ordered In0.5Ga0.5Se, 2D sheet, +1.6% uniaxial strain in its plane, at right angles to a shortest lattice vector by SCAN (remark: doubtful) → EA 4.46 eV
Zr2As2ClBr, 2D sheet by DFT-PBEsol (remark: doubtful) → EA 3.96 eV
Zr2SSe3, sheet by DFT (r2SCAN) → EA 5.17 eV
Cd3Pb2SiCl18, sheet by PBEsol+D3(BJ) → EA 6.20 eV
ordered InTe0.5Se0.5, 2D sheet by SCAN → EA 3.80 eV
W3S5Se, sheet by DFT-PBE (remark: doubtful) → EA 3.44 eV
PbMnCl2I2, sheet by DFT (r2SCAN) → EA 3.36 eV
Bi2Te3, sheet, +1.5% biaxial strain in its plane by DFT (LDA) → EA 4.84 eV
MoTe2, 2D sheet, -1.2% biaxial strain in its plane by hybrid DFT (HSE06) → EA 3.50 eV
HfW2S3Se3, sheet by DFT (r2SCAN) (remark: doubtful) → EA 5.42 eV
Bi2In2SeTe5, sheet by HSE03 (remark: doubtful) → EA 4.46 eV
HfS2, 2D sheet by DFT-PBE → EA 5.09 eV